DFT results

DFT (r2SCAN) predicts that monoclinic YAg5 in C2/m, no. 12 has an average distance from the Y site to its 12 nearest neighbors of 3.055 Å.